Simulation summary

rev-vdW-DF2 gives CHCHCCHCC adsorbed on Ir(100) a net charge of the adsorbed species by Bader analysis of -0.91 e, a work function change upon adsorption at one adsorbate per 1.19 nm² of -0.69 eV and a largest harmonic frequency of the adsorbed species of 3023 1/cm.